First-principles data

Formula & Symmetry & Method & Remark & Total magnetic moment per atom [μ_B/atom] \\
\hline
LiTa3Ir3AlSn2 & Imm2 & r2SCAN & - & 0.00 \\
NiHf2GeTe5 & R-3m & r2SCAN+rVV10 & - & 0.00 \\
Ga$_{2}$RhCa & No. 63 & r2SCAN & - & 0.00 \\
Hg$_{3}$AgLi$_{5}$Sb$_{4}$ & No. 215 & r2SCAN+rVV10 & - & 0.00 \\
Au$_{2}$VN & No. 44 & r2SCAN & - & 0.00 \\
LiTi(CN2)2 & R-3m & r2SCAN & the magnetic order is undecided & 0.12 \\
Cd$_{4}$SiAs$_{2}$Te$_{3}$ & No. 5 & r2SCAN+rVV10 & - & 0.00 \\
spinel magnesium thioaluminate & - & r2SCAN & - & 0.00 \\
calcium zirconate (CaZrO$_{3}$) & No. 63 & r2SCAN & - & 0.00 \\
FeLaGeH & No. 129 & PBEsol & - & 0.00 \\
In$_{3}$Lu$_{2}$P$_{5}$ & No. 6 & r2SCAN+rVV10 & - & 0.00 \\
In$_{2}$FeSiSe$_{6}$ & No. 81 & r2SCAN+rVV10 & - & 0.00 \\
MnZrAs$_{2}$ & No. 164 & r2SCAN & - & 0.00 \\
MnSb2Se5 & P-1 & r2SCAN+rVV10 & the magnetic order is undecided & 0.38 \\
Pb$_{4}$Ba$_{3}$Ge$_{2}$ & No. 164 & r2SCAN & - & 0.00 \\
MnErSi & No. 129 & r2SCAN & 4f moments left out & 0.00 \\